Calculated properties

| Crystal | Space group | System | Method | Result |
|---|---|---|---|---|
| matlockite-type BaFI | P4/nmm | (100) surface, 4.6 Å film | DFT-PBE | specific surface energy 0.21 J/m² |
| β-PbLi | - | (110) facet, 12.4 Å thick film | DFT-r2SCAN | WF 3.71 eV |